Computed values

We ran DFT (PBE) on MoCo4Ni3 [P-4m2] and found that its E_f is 0.01 eV atom⁻¹.
When a 2D sheet of palladium tantalum niobium selenide PdTaNbSe6 is calculated with DFT (PBEsol) (remark: doubtful: it includes the strain energy of another functional's geometry), the E_f is -0.64 eV atom⁻¹.
We ran PET-MAD-S 1.6 (machine-learned potential) on Cd3Se2Te [Immm] and found that its E_f is -0.56 eV atom⁻¹.
When Cs2InAlH6 [Fm-3m] is calculated with revPBE, the E_f is -0.02 eV atom⁻¹.
We ran DFT (PBEsol) on CdMgSe2 [Cm] and found that its E_f is -0.88 eV atom⁻¹.
When InGaSeTe [Ima2] is calculated with DFT (PBE) (remark: doubtful: it includes the strain energy of another functional's geometry), the E_f is -0.37 eV atom⁻¹.
When ThAu2 [P6/mmm] is calculated with r2SCAN meta-GGA, the E_f is -0.78 eV atom⁻¹.
When NbAl5 [P6322] is calculated with r2SCAN meta-GGA, the E_f is -0.23 eV atom⁻¹.
We ran PET-OMat-S (machine-learned potential) on ZrSiGe2 [P3m1] and found that its E_f is 0.25 eV atom⁻¹.
When intermetallic LaYPt4Pb4 [P4mm] is calculated with r2SCAN meta-GGA (remark: doubtful: it includes the strain energy of another functional's geometry), the E_f is -0.58 eV atom⁻¹.
When Ga4P2AsSb [Pmm2] is calculated with DFT (PBEsol), the E_f is -0.26 eV atom⁻¹.
Experimentally, SnTe (Fm-3m) has a formation enthalpy of -61.2 kJ/mol (NaCl structure (B1), 298 K). We ran r2SCAN meta-GGA on cubic SnTe and found that its E_f is -0.26 eV atom⁻¹.
When RuNi3Si4 [R3] is calculated with SevenNet-0 (machine-learned potential), the E_f is -0.54 eV atom⁻¹.
Experimentally, AlSb (cubic, F-43m) has a formation enthalpy of -50.2 kJ/mol (298 K). When the aluminum antimonide AlSb [P4/nmm] is calculated with PET-OMAD-S (machine-learned potential) (remark: doubtful: it includes the strain energy of another functional's geometry), the E_f is 0.17 eV atom⁻¹.
When GaBAs2 [P-6m2] is calculated with r2SCAN+rVV10, the E_f is 0.56 eV atom⁻¹.
When the magnesium cadmium zinc oxide MgCd3Zn2O6 [P3m1] (P3m1 site ordering, fraction of unlike pairs = 0%) is calculated with PBE+D4 (remark: doubtful: it includes the strain energy of another functional's geometry), the E_f is -1.43 eV atom⁻¹.
When MgRu6As2P2 [Amm2] is calculated with DFT-LDA (remark: doubtful: it includes the strain energy of another functional's geometry), the E_f is -0.40 eV atom⁻¹.
When Ti4CrFe2Ir [R3m] is calculated with DFT (PBEsol) (remark: doubtful: it includes the strain energy of another functional's geometry), the E_f is -0.49 eV atom⁻¹.
When CuCr2Se4 [Fd-3m] is calculated with DFT (PBEsol) (remark: doubtful: it includes the strain energy of another functional's geometry), the E_f is -0.44 eV atom⁻¹.
When intermetallic PdAuSn8 [C222] is calculated with PET-OMat-S (machine-learned potential), the E_f is -0.17 eV atom⁻¹.
We ran DFT (PBE) on the bismuth scandium nitride BiScN2 [C2/m] and found that its E_f is -0.63 eV atom⁻¹.
We ran PET-OMat-S (machine-learned potential) on intermetallic Ru3Co [Pmm2] and found that its E_f is 0.09 eV atom⁻¹.
We ran DFT (PBEsol) on SrCaZr2O6 [P4/mmm] and found that its E_f is -3.30 eV atom⁻¹.
When Si3C2Ge [Imm2] is calculated with PET-OMat-S (machine-learned potential), the E_f is 0.10 eV atom⁻¹.
When Al2Re [P-3m1] is calculated with r2SCAN meta-GGA (remark: doubtful: it includes the strain energy of another functional's geometry), the E_f is -0.20 eV atom⁻¹.
When the barium strontium zirconium oxide BaSrZr2O6 [Cmmm] is calculated with DFT (PBE), the E_f is -3.27 eV atom⁻¹.
We ran DFT (PBE) on Co2SSe [P21/m] and found that its E_f is -0.25 eV atom⁻¹.
We ran DFT-LDA on murdochite-type Ni6MnO8 [Fm-3m] (remark: not the ground state; doubtful: it includes the strain energy of another functional's geometry) and found that its E_f is -0.85 eV atom⁻¹.
We ran PET-OMAD-S (machine-learned potential) on Al3As2Sb [I-4m2] and found that its E_f is -0.30 eV atom⁻¹.
As measured, TaN (phase not stated) has a formation enthalpy of -58.2 kcal/mol (298 K). We ran PW91 on epsilon-TaN [P-62m] (remark: doubtful: it includes the strain energy of another functional's geometry) and found that its E_f is -1.19 eV atom⁻¹.
We ran DFT (PBE) on Ge4SSe3 [P-1] (remark: doubtful: it includes the strain energy of another functional's geometry) and found that its E_f is -0.24 eV atom⁻¹.
When TlGaPAs [P3m1] is calculated with PET-OMat-S (machine-learned potential), the E_f is -0.03 eV atom⁻¹.